DFT results

Formula & Symmetry & Case & Theory & Formation energy E$_{f}$ [eV] \\
\hline
Sr$_{4}$NiFeGe$_{2}$O$_{12}$ & P4/mmm & neutral O vacancy, oxygen chemical potential at its upper limit & r²SCAN & 0.47 \\